DFT results

SiO2 on (111) silicon, Si atom (bonded to 1 H at 1.70 Å and 4 Si at 2.33 to 2.53 Å; bonded to the added H; 7.9 Å into the Si from the interface) at interstitial H (charge -1; 8.5 Å into the Si from the interface) in a stack by r2SCAN ΔSCF on HSE06 geometries (remark: atoms' shifts narrowly missed their lab check; one small model of the interface; the frozen core made Si's shifts 12% too large in test molecules) -> core-level Si 2p binding-energy shift (relative to the same atom without the defect) -0.51 eV